We ran r2SCAN meta-GGA on P substituting for Ru at the Σ7 (321)[-111] symmetric tilt grain boundary in CsCl-type RuAl (substituting on the most compressed Ru site, one solute atom per 1.00 nm²) (remark: not checked against measurements) and found that its energy of the segregated solute minus that of the solute on a substitutional site in bulk RuAl is -1.36 eV.